Simulation summary

1. Tm3Rh2Ge2 (space group Pbcm): r2SCAN bulk modulus B 110 GPa
2. NaAlGe2P4 (space group #7): r2SCAN crystallographic density D_x 3.02 g/cm3, ΔE vs. competing phases 140 meV per atom, cohesion energy 3.48 eV/atom
3. ScHfNb2C4 (space group #10), (1 1 1) facet, sites: 2: RPA, on RPBE's structures ΔE_ads of CO at the RPA level -0.54 eV
4. Pd4Se (space group #114): r2SCAN average volume per atom 16 Å³ per atom
5. Tb3Pd3Ga8 (space group #63), (0 1 0) facet, alternative termination: r2SCAN surface formation energy 1.2 J/m2
6. Bi2GeS4 (space group #166), (0001) facet: r2SCAN+rVV10 ionisation energy 6.2 eV
7. Ti6Ni17Ge7 (space group #107): r2SCAN bulk modulus B 198 GPa
8. L10 FePd (space group P4/mmm), (201) surface: r2SCAN workfunction 4.3 eV
9. Nd3Si6N11 (space group #100): HSE06 (remark: 4f levels left out) computed direct band gap 4.15 eV, computed E_g (with SOC) 4.14 eV
10. TlFe(BO3)(NO3) (space group #146): r2SCAN+U+rVV10 crystallographic density D_x 4.72 g/cm3, ΔE vs. competing phases 106 meV per atom
11. B14O (space group #160), (11-20) facet: r2SCAN ionisation energy 5.3 eV
12. BaGaAsO (space group #63): r2SCAN+rVV10 shear elastic modulus 42 GPa, tensile modulus 103 GPa
13. Ir5Si4 (space group #11): r2SCAN formation enthalpy -0.6 eV/atom
14. MgAl2As2 (space group #194): r2SCAN crystallographic density D_x 3.55 g/cm3, density of states at the Fermi level 0.028 per eV per atom
15. ScAu2Ga (space group #63), (0 1 0) facet, slab: large: the study of adsorption in BEEF-vdW (on RPBE's structures) σ_BEEF-vdW(ΔE_ads(H)) 0.07 eV, σ_BEEF-vdW(ΔE_ads(S)) 0.13 eV, Bayesian error estimate (BEEF-vdW) for the difference in hydrogen and sulfur adsorption energies 0.11 eV
16. VSiAs (space group P4/nmm), (001) surface: r2SCAN workfunction 5.1 eV
17. Mg2MnN2 (space group Ibca), (101) surface: r2SCAN+rVV10 surface formation energy 1.7 J/m2
18. Cu4Pd12Se3S4 (space group I-43m): r2SCAN bulk modulus B 130 GPa
19. CsAsSe2 (space group #14): r2SCAN crystallographic density D_x 4.29 g/cm3, ΔE vs. competing phases -12 meV per atom, cohesion energy 2.91 eV/atom
20. Hg3Te2Se (space group C2): HSE06 computed E_g 1.1 eV
21. CsMg5H11 (space group #113): r2SCAN+rVV10 average volume per atom 12 Å³ per atom
22. LiAlSiC2 (space group #14): HSE06 computed direct band gap 2.79 eV
23. Ni2SnSb (space group #187): r2SCAN average volume per atom 17 Å³ per atom
24. BaSrAl2Ge2N6 (space group P21), (101) surface: DD-RSH-CAM, as a correction to r2SCAN electron affinity χ calculated with DD-RSH-CAM -0.33 eV, DD-RSH-CAM ionization energy (IE) of the lowest-energy facet 4.41 eV
25. GaAlS3 (space group #159): r2SCAN formation enthalpy -1.0 eV/atom
26. MgZnPtO4 (space group #74), (1 0 1) facet: r2SCAN surface formation energy 1.4 J/m2
27. CdBe3Te4 (space group #121), interstitial H: the study of a defect (r2SCAN+rVV10, against HSE06's band edges) formation energy of the defect with the Fermi level at mid-gap, under growth conditions that favour it 1.46 eV
28. MnFe2GaO6 (space group P-1): r2SCAN+U bulk modulus B 208 GPa
29. SrCa2Ti2O7 (space group #36): HSE06 computed E_g 3.7 eV
30. BC2N (space group #8): r2SCAN+rVV10 bulk modulus B 154 GPa [experiment: BC2N (cubic): bulk modulus 282 GPa (298 K, extrapolated to zero pressure, X-ray diffraction compression)]
31. Bi16AuZr15O56 (space group P1): r2SCAN crystallographic density D_x 7.37 g/cm3, cohesion energy 5.69 eV/atom
32. orthorhombic BeSiN2: evGW0 from r2SCAN minimum direct band gap (evGW0) 7.76 eV